Computed values

According to DFT-HSE06, AgC2N3 in Cmcm, #63 has a theoretical lowest direct band-gap energy E_dir of 4.550 eV.
At the PET-OMat-S (machine-learned potential) level, MgCoSn2 in Cmcm shows a K0 of 71 GPa.
According to DFT-HSE06, Zn3STe2 in P3m1, #156 ([1-100] axis strained uniaxially by +1%) has a mean transverse normal strain of -0.276 %.
At the DFT-r2SCAN level, HfNb2WO10 in P4 (at 10 GPa) shows a median photon energy hν for optical transitions of 7.363 eV.